Q: What does DFT-r2SCAN give for interstitial Ir in a-SiN:H with 20 at.% H (defect charge 0, ensemble average over cells) (remark: the glass is a bond-switching model)?
A: The Bader charge of Ir at the migration saddle point is -0.27 e.